With DFT (PBE), we obtain for NaAgGeO3 (space group Pmm2) (remark: doubtful) a directional harmonic mean hole mass ⟨1/mh*⟩⁻¹ of 1.206 m0.

With mBJ, we obtain for ordered PbZr0.5Hf0.5O3 (space group Cm, monoclinic) (using the Pb2ZrTiO6 cell parameters) a directional harmonic mean hole mass ⟨1/mh*⟩⁻¹ of 0.649 m0.

Calculations on Hf2FeKO6 (space group Amm2, orthorhombic) with DFT (PBEsol) (remark: doubtful) yield a directional harmonic mean hole mass ⟨1/mh*⟩⁻¹ of 1.977 m0.

Calculations on ZnPbSeTe (space group R3m, rhombohedral) with PW91 yield a directional harmonic mean hole mass ⟨1/mh*⟩⁻¹ of 0.578 m0.